| crystal | symmetry | case | theory | remark | result | lab value |
|---|---|---|---|---|---|---|
| rhombohedral ordered SrS0.5Se0.5 | R-3m | - | DD-RSH-CAM | - | calculated minimum direct band gap 4.350 eV | - |
| SrZrF6 | Fm-3m | - | HSE06 | - | calculated minimum direct band gap 9.337 eV; G_VRH 18.92 GPa; Young's modulus (Voigt–Reuss–Hill average) 50.35 GPa; Poisson's ratio νH in the Hill approximation 0.331 | - |
| tetragonal cadmium oxide (CdO) | I4/m | +3.6% uniaxial strain along [100] | r2SCAN | - | calculated minimum direct band gap 0.562 eV | CdO (Fm-3m): smallest direct gap = 2.29 eV (polycrystal, Burstein-shifted, degenerate n-type, 0.9-1.6e20 electrons per cm3, photocurrent quantum-yield spectra) |
| monoclinic Al2Na2S3Se | C2 | - | HSE06 | - | calculated minimum direct band gap 4.453 eV | - |
| triclinic As4S3O | P1 | - | LDA | doubtful: the gap is so narrow that the bands may be crossed or inverted | calculated minimum direct band gap 0.250 eV | - |
| monoclinic calcium molybdenum oxide Ca2MoO5 | C2 | at 6 GPa | r2SCAN | - | calculated minimum direct band gap 3.469 eV | - |
| orthorhombic ordered CsCl0.2I0.8 | Immm | on the lattice of Rb5ClI4 | HSE06 | - | calculated minimum direct band gap 5.169 eV | - |
| trigonal calcium cadmium zinc selenide Ca2CdZn3Se6 | P3m1 | - | HSE06 | - | calculated minimum direct band gap 2.192 eV | - |
| monoclinic rubidium gold copper selenide Rb2AuCuSe2 | C2/m | +1% uniaxial strain along [100] | DD-r²SCANH | - | calculated minimum direct band gap 3.165 eV | - |
| LuTaSe4 | P2/c | -3% uniaxial strain along [010] | r2SCAN | - | calculated minimum direct band gap 0.926 eV | - |
| monoclinic ordered Mg0.25Cd0.75Se | C2/m | - | HSE06 | - | calculated minimum direct band gap 0.892 eV | - |
| InGaPAs | Pmm2 | -1.2% uniaxial strain along [001] | r2SCAN | - | calculated minimum direct band gap 0.763 eV | - |
| rhombohedral strontium tin sulfide SrSnS2 | R-3m | - | LDA (VWN) | - | calculated minimum direct band gap 1.191 eV | - |
| trigonal ordered In0.5Ga0.5P | P3m1 | at 1 GPa | GW (G₀W₀@PBE) | - | calculated minimum direct band gap 1.342 eV | In0.5Ga0.5P (alloy, F-43m) at ambient pressure: band gap = 1.9 eV (298 K, direct, random alloy (disordered Ga/In)) |
| elpasolite ScKCs2Cl6 | - | - | RS-DDH | - | calculated minimum direct band gap 7.515 eV | - |
| rhombohedral AlBN2 | R3m | - | r2SCAN | - | calculated minimum direct band gap 4.619 eV | - |
| tetragonal Ca4AsSbO | I4mm | +1.6% biaxial strain in the (100) plane | HSE06 | - | calculated minimum direct band gap 1.954 eV; elastic strain energy 4.269 meV/atom; average in-plane stress (tensile positive) 1.697 GPa | - |
| KInSi | P-6m2 | - | r2SCAN | - | calculated minimum direct band gap 0.716 eV | - |
| triclinic Te2O2I7Br | P1 | - | LDA | - | calculated minimum direct band gap 1.373 eV | - |
| rhombohedral AlIn3P2As2 | R3m | - | HSE06 | - | calculated minimum direct band gap 1.260 eV | - |
| tetragonal ordered AlAs0.8Sb0.2 | I-4m2 | +1% uniaxial strain along [001] | DD-RSH-CAM | - | calculated minimum direct band gap 1.924 eV | - |
| InAl3AsSb3 | Cm | +3% biaxial strain in the (001) plane, other dimensions held | HSE06 | - | calculated minimum direct band gap 0.742 eV; elastic strain energy 20.23 meV/atom; average in-plane stress (tensile positive) 3.509 GPa | - |
| rhombohedral ordered PbSe0.8Te0.2 | R-3m | at 8 GPa | HSE06 | - | calculated minimum direct band gap 0.366 eV | - |
| cubic ordered Mg0.75Hg0.25O | P-43m | - | r2SCAN | - | calculated minimum direct band gap 1.724 eV | - |
| trigonal rubidium lead iridium hydride RbPbIrH6 | P3m1 | - | HSE06 | - | calculated minimum direct band gap 3.135 eV | - |
| triclinic Ag2BaGeSSe3 | P1 | +2% uniaxial strain along [100] | HSE06 | - | calculated minimum direct band gap 1.415 eV; elastic strain energy 1.319 meV/atom; stress along the uniaxial loading direction (positive for tension) 0.787 GPa | - |
| tetragonal Ga2InP2As | I-4m2 | - | GW (G₀W₀@r²SCAN) | - | calculated minimum direct band gap 1.683 eV | - |
| tetragonal cesium magnesium arsenide CsMgAs | P4/nmm | - | HSE06 | - | calculated minimum direct band gap 1.928 eV | - |
| InGa3P2As2 | Pm | - | HSE03 | - | calculated minimum direct band gap 0.988 eV | - |
| trigonal aluminum lead oxide AlPbO3 | P-31m | on the lattice of AlGeO3 | LAK | - | calculated minimum direct band gap 1.713 eV | - |
| Ga5AlP4Sb2 | Pmm2 | +0.75% biaxial strain in the (001) plane | r²SCAN+D3(BJ) | - | calculated minimum direct band gap 0.748 eV | - |
| trigonal lithium barium strontium antimonide Li2BaSrSb2 | P-3m1 | - | HSE06 | - | calculated minimum direct band gap 1.562 eV | - |